B4CaF2O6 (P-1) by r2SCAN -> mean phonon frequency (Ca) 203 cm-1, mean phonon frequency (B) 908 cm-1, mean phonon frequency (O) 590 cm-1, mean phonon frequency (F) 322 cm-1
cesium hexafluoroaurate (R-3) by r2SCAN -> mean phonon frequency (Cs) 58 cm-1, mean phonon frequency (Au) 189 cm-1, mean phonon frequency (F) 310 cm-1
FHoMoO4 (P21/c) by r2SCAN -> mean phonon frequency (Ho) 134 cm-1, mean phonon frequency (Mo) 299 cm-1, mean phonon frequency (O) 450 cm-1, mean phonon frequency (F) 290 cm-1
Au3Lu3Sb4 (I-43d) by r2SCAN -> mean phonon frequency (Lu) 81 cm-1, mean phonon frequency (Au) 91 cm-1, mean phonon frequency (Sb) 123 cm-1
CdZnSn2As4 (I-4) by r2SCAN+rVV10 -> mean phonon frequency (Cd) 104 cm-1, mean phonon frequency (Zn) 142 cm-1, mean phonon frequency (Sn) 135 cm-1, mean phonon frequency (As) 171 cm-1
Ge2TeSe (Pm) by r2SCAN+rVV10 -> mean phonon frequency 112 cm-1, Debye temperature of the mean phonon frequency 215 K, widest phonon gap 0 cm-1, zero point energy 20.8 meV/atom, isochoric specific heat at 298 K 0.276 J/(g K)
F4Na2OV (C2/c) by r2SCAN+U -> mean phonon frequency (Na) 191 cm-1, mean phonon frequency (V) 359 cm-1, mean phonon frequency (O) 416 cm-1, mean phonon frequency (F) 293 cm-1
Na3BiO3 (I-43m) by r2SCAN -> mean phonon frequency (Na) 201 cm-1, mean phonon frequency (Bi) 113 cm-1, mean phonon frequency (O) 353 cm-1